Calculated properties

Formula & Symmetry & Case & Theory & Remark & Result \\
\hline
Hf2Ge & P-62m & Zr substituting for Hf (11-fold site), 1 in 18 & r2SCAN & - & density of states within about 0.4 eV of the Fermi level 0.462 states/eV per atom \\
BaMgAl₂Si & No. 44 & neutral magnesium antisite on the aluminum site (4-fold site), simulation box of 25 atoms & r²SCAN+D3(BJ)-ATM & - & density of states within about 0.4 eV of the Fermi level 0.263 states/eV per atom \\
CaLa5 & P4/mmm & Zr substituting for Ca, 1 in 4 & r2SCAN & - & density of states within about 0.4 eV of the Fermi level 1.422 states/eV per atom \\
Pd₂CuIn & No. 156 & substitutional lithium impurity at the palladium site (next to 3 In and 9 Pd), x_Li = 25% & SOGGA & - & density of states within about 0.4 eV of the Fermi level 0.498 states/eV per atom \\
Mg₃Y₃AuAgCu & No. 143 & neutral copper antisite on the magnesium site, simulation box of 27 atoms & HSE06 & - & density of states within about 0.4 eV of the Fermi level 0.654 states/eV per atom \\
AlB2-type HfB2 & P6/mmm & F substituting for B, 1 in 16 & PBEsol & - & density of states within about 0.4 eV of the Fermi level 0.186 states/eV per atom \\
Ba₃MgY₃Se₈ & No. 166 & neutral barium vacancy, simulation box of 30 atoms & r2SCAN & - & density of states within about 0.4 eV of the Fermi level 0.001 states/eV per atom \\
InPd₂SbBi & No. 12 & - & HSE06 & - & density of states within about 0.4 eV of the Fermi level 0.295 states/eV per atom \\
4H-silver & - & - & LDA & - & density of states within about 0.4 eV of the Fermi level 0.282 states/eV per atom \\
HfAuIn & No. 187 & - & OFR2 & doubtful & density of states within about 0.4 eV of the Fermi level 0.478 states/eV per atom \\
TaNbSi3C5 & P3m1 & neutral Li interstitial, 40-atom cell & vdW-DF2 & - & density of states within about 0.4 eV of the Fermi level 0.320 states/eV per atom \\
TiNbCAs & No. 164 & - & r²SCAN+rVV10 & - & density of states within about 0.4 eV of the Fermi level 0.269 states/eV per atom \\
CaPuO₄ & No. 166 & neutral calcium antisite on the plutonium site, simulation box of 24 atoms & PBEsol+SOC & doubtful & density of states within about 0.4 eV of the Fermi level 0.543 states/eV per atom; net spin moment of the cell 2.581 μB; largest spin moment on one atom 1.073 μB; largest orbital moment on one atom, in size 0.830 μB \\
permingeatite (Cu₃SbSe₄) & - & substitutional tantalum impurity at the copper site (site 2 of 2), 1-in-12 replacement & PBEsol & - & density of states within about 0.4 eV of the Fermi level 0.386 states/eV per atom \\
TiTaNb₂N₄ & No. 99 & neutral titanium vacancy, simulation box of 32 atoms & HSE06 & - & density of states within about 0.4 eV of the Fermi level 0.298 states/eV per atom \\
TaSn₂PtSe₈ & No. 6 & neutral selenium vacancy (site 6 of 8), simulation box of 36 atoms & v2-sregTM & - & density of states within about 0.4 eV of the Fermi level 0.237 states/eV per atom \\
Ge₂SbS₃ & No. 2 & neutral sulfur vacancy (next to 1 Ge and 2 Sb), simulation box of 36 atoms & rVV10 & - & density of states within about 0.4 eV of the Fermi level 0.248 states/eV per atom \\
BaMg₂AgZn & No. 107 & substitutional cadmium impurity at the silver site, 1-in-9 replacement & HISS & - & density of states within about 0.4 eV of the Fermi level 0.568 states/eV per atom \\
YLu₇C₃N & No. 8 & - & r²SCAN+SOC & - & density of states within about 0.4 eV of the Fermi level 0.525 states/eV per atom \\
Sr₂Ir₃PtGa₄ & No. 115 & - & BEEF-vdW & - & density of states within about 0.4 eV of the Fermi level 0.381 states/eV per atom \\
HfCuSn & No. 157 & substitutional zinc impurity at the copper site, 1-in-9 replacement & HSE06 & - & density of states within about 0.4 eV of the Fermi level 0.355 states/eV per atom \\
RuCoGaSi & F-43m & neutral Ga-on-Co antisite, 32-atom cell & BLYP & - & density of states within about 0.4 eV of the Fermi level 0.511 states/eV per atom \\
Ba3CaNi & R-3m & - & HSE06 & - & density of states within about 0.4 eV of the Fermi level 0.670 states/eV per atom \\
BaPdGa₆ & No. 123 & substitutional copper impurity at the palladium site, 1-in-4 replacement & PBEsol & - & density of states within about 0.4 eV of the Fermi level 0.305 states/eV per atom \\